Calculated properties

1. wurtzite GaN (space group P63mc), B on Ga's site next to interstitial N, charge +1, spin 1, about Cs symmetry, nucleus: Ga with 4 N at 1.90 to 1.96 Å, 2.74 Å from the atom with the most spin, mean of 2 alike: PBEsol on HSE06 geometries C_Q(⁶⁹Ga) 42.0 MHz, ∫(ρ↑ − ρ↓) dV over the atom's Voronoi cell 0.039 electrons